Calculated properties

We ran GGA-PBEsol on A-type NiSi2/Si with Al on 1/3 of the sites in plane 1 at a doping level of 3 × 10²⁰/cm³ and found that its interfacial work of separation is 2.32 J m-2.